| formula | case | functional | remark | result |
|---|---|---|---|---|
| nitrogen substituting for oxygen near the interface of amorphous Al2O3 on amorphous InGaZn4O7 | 0.8 Å from interface 1 in a-Al2O3, coordinated by 2 Al and 1 Zn | TASK | one site in one model; the same calculation in HSE06 missed its lab check | ε(0/-1) − E_VBM, a-InGaZn4O7 1.32 eV |
| an O vacancy with added S near the interface of amorphous HfO2 on amorphous InGaZn4O7 | 0.2 Å into the amorphous HfO2 from interface 1 | r2SCAN | one site in one model; a metastable level in HSE06; the defect moves or rebonds away from this site; includes a wider rearrangement of the stack; an unsure charge correction; its depth differs with its charge; the same calculation in HSE06 missed its lab check | ε(+5/+4) − E_VBM, a-InGaZn4O7 0.83 eV |